Task: estimate the one-shot HSE06 on r2SCAN+rVV10 orbitals and geometries result for a free-standing (010) slab of polar orthorhombic (Pca21) HfO2 with 6 cation layers (polar axis c, 2×1 cell, bare, doped with 1 Ti for Hf per 53 Å² cell, dopants in the second cation layer at the face with the higher vacuum level before doping) (remark: not checked against measurements).
Answer: solution energy (taking up rutile TiO2 and giving off monoclinic HfO2) -0.309 eV per Ti